Simulation summary

| formula | space group | functional | result |
|---|---|---|---|
| Au2 In8 Pd3 | Cmmm | r2SCAN | calculated energy gap including spin-orbit interaction 0.00 eV |
| Fe1 Na1 O3 Rb2 | Cmme | r²SCAN+U shifted to the HSE06 gap | refractive index in the long-wavelength limit 1.79; ε_inf 3.19; real refractive index (589 nm) 1.83; optical birefringence (λ → ∞) 0.014; Δn(589 nm) 0.014; Abbe number 21 |
| Rh2CuGe | Fm-3m | r2SCAN | nearest-neighbour bond length d(Rh–Cu) 2.57 angstrom; nearest-neighbour bond length d(Rh–Ge) 2.57 angstrom |
| As2 Be1 | C2/c | r²SCAN shifted to the HSE06 gap | calculated offset of the absorption onset above the band gap 0.23 eV; photon energy at which the direct absorption coefficient reaches 10 μm⁻¹ 2.22 eV; optical absorption coefficient for vertical transitions at a wavelength of 589 nm 6.7 per μm; ideal solar cell efficiency for a 0.5 μm thick absorber with direct absorption only 26.5 % |
| Cs3Ce2AcS6 | C2/m | r²SCAN+rVV10 | m_e* at 17° from [101] 0.66 mₑ; conduction-band effective mass along b 0.67 mₑ; m_e* at 10° from [10−1] 0.68 mₑ |
| P2 Pb3 S8 | P213 | r²SCAN+rVV10 | elastic modulus c11 38.4 GPa; elastic modulus c12 18.9 GPa; elastic modulus c44 15.8 GPa |
| Co1 Ni2 | Pm | r2SCAN | ⟨V_Bader⟩(Co) 10.4 Å³; ⟨V_Bader⟩(Ni) 10.7 Å³ |
| Ir2 La3 Pt1 Zn3 | P-62m | r2SCAN | modulus of rigidity 29.4 GPa; modulus of elasticity 80.0 GPa; Poisson's ratio (μ) 0.36; density 10.4 g/cm3; bulk modulus under hydrostatic loading 94.5 GPa; A^U 0.62 |
| B2 Fe5 Mo2 Si1 | P4/mbm | r2SCAN | net spin moment 0.0 Bohr magnetons per atom |
| C5H6O2S3Se | P21/c | r²SCAN + spin-orbit coupling | r2SCAN-calculated gap including spin-orbit effects 1.88 eV |
| C1 Cl1 Eu1 O2 | C2/m | r2SCAN | principal EFG component V_zz at the O site -12.3 ×10²¹ V/m²; quadrupole asymmetry parameter for oxygen 0.71; O quadrupolar coupling constant C_Q (absolute value) 7.61 MHz; position of the highest-frequency peak in the oxygen NQR spectrum 2.11 MHz; principal EFG component V_zz at the Cl site -2.07 ×10²¹ V/m²; quadrupole asymmetry parameter for chlorine 0.07 |
| Cs2 O6 Pa1 U1 | Fm-3m | r2SCAN | energy separation to the next valence band of the same spin 1.36 eV; energy distance to the opposite-spin VBM 1.34 eV |